First-principles data

## AgSn2Se2I (space group No. 160)
r²SCANh results
volume: 31 Å³ per atom

## BaSc2F8 (space group No. 38)
r2SCAN results
density: 3.09 g/cm³
energy above competing phases: 77 meV/atom
cohesive energy: 5.75 eV/atom

## In2NbS2 (space group No. 160)
LDA results
density: 6.18 g/cm³
states at Fermi level: 0.26 per eV per atom

## Na2CdTe2 (space group No. 72)
r²SCAN+rVV10 results
volume: 31 Å³ per atom